Calculated properties

full-Heusler TaFe2Al (space group Fm-3m); MACE-MPA-0 (machine-learned potential); formation enthalpy: -0.4 eV/atom
WMo3C4 (space group Pmm2); DFT (PBE); formation enthalpy: -0.2 eV/atom